Computed values

formula	space group	system	method	remark	result
BeMgZn2S4	#111	-	HSE06	-	computed bandgap energy 4.13 eV
Ti3Pt2CoAl3	#189	-	MACE-MPA-0 (machine-learned potential)	-	elastic stiffness c44 79.61 GPa; ν_VRH 0.344; speed of sound (longitudinal, polycrystalline) 5.314 km s⁻¹; shear sound speed (polycrystalline) 2.594 km s⁻¹; Debye temperature from elastic constants 349.7 K
Mg2ZnSSe2	#156	on the lattice of Cd2ZnSSe2	M06-SX	-	computed bandgap energy 2.85 eV
dicobalt silicide	#225	+1% biaxial strain in the (001) plane	WC	doubtful	net magnetic moment μ 0.13 μB per atom
Sc2GaAl2N5	#166	-	PET-MAD-S 1.6 (machine-learned potential)	-	lowest optical phonon frequency at Γ (imaginary shown as negative) 110.1 cm^-1; κ_L (⊥ c, 300 K) 10.94 W/(m·K)
SnGeSeTe	#160	at 1.5 GPa	r2SCAN	-	unit cell dimension a 4.178 Å; cell parameter along the c axis 21.43 Å; mass per unit volume 6.120 g/cc; mean nearest-neighbour (NN) spacing 2.822 Å; min. Ge–1NN distance 2.827 Å; longest Ge–neighbour distance in the first coordination sphere 3.080 Å
lanthanum hafnate	#12	-	MACE-MPA-0 (machine-learned potential)	-	bulk modulus B_0 95 GPa
CoPt8	#139	+1.5% biaxial strain in the (001) plane, other dimensions held	TM	-	density of states N(E) averaged over approximately E_F ± 0.2 eV 1.168 states/eV per atom; spin polarization near E_F -14.98 %; maximum atom-resolved spin moment 2.206 μB
AgLi2LaP2	#164	-3% uniaxial strain along [0001]	PBEsol	-	total energy per atom referenced to zero strain 6.244 meV atom⁻¹; σ_uniaxial (tensile > 0) -3.847 GPa
In2GaAl2N5	#160	-	SevenNet-0 (machine-learned potential)	without LO-TO splitting	highest phonon wavenumber at q = 0 (without LO–TO splitting) 735 cm^-1
Y3ZnIn2	P4/mmm	-	HSE06	-	V/N 25.3 Å³/atom
Ca2SnO4	Pbam	+3% biaxial strain in the (001) plane, other dimensions held	HSE06+BSE	-	index of refraction at 589 nm (excitons included) 2.037